DFT results

[LDA] Ag₃Pd (space group P6₃/mmc), V(Pd)⁰, Pd-rich case, periodic cell with 24 atoms (remark: doubtful: it includes the strain energy of another functional's geometry): formation enthalpy = 1.43 eV
[PBEsol] Al₃Fe₄Si (space group P4/mmm), (110) face, slab thickness = 4.0 Å: near-Fermi-level density of states (DOS, window half-width ≈ 0.2 eV) = 1.002 states/eV per atom, maximum site-projected spin moment = 1.998 μB
[r2SCAN] Zr3HfTi2GeSi2 (space group Amm2): mean Hf–neighbor distance (12 nearest neighbors) = 2.999 angstrom
[r2SCAN] PdBaTe (space group P6₃/mmc), Sr(Ba), 1 out of 8: energy of substitution = 0.27 eV
[r2SCAN] FeV₃Hf₂ (space group R-3m), v(Hf)⁰, 24 atoms per supercell: near-Fermi-level density of states (DOS, window half-width ≈ 0.4 eV) = 1.151 states/eV per atom
[PBEsol] ordered RhPSe₀.₂₅S₀.₇₅ (space group R3) (remark: doubtful): conduction-band effective mass = 1.09 m_0
[HISS] Rh₃Ta (space group P6₃/mmc), (0001) face, slab thickness = 6.6 Å: WF = 4.93 eV
[HSE06] Ni2GaGe2 (space group Pmmn): calculated band gap = 0.00 eV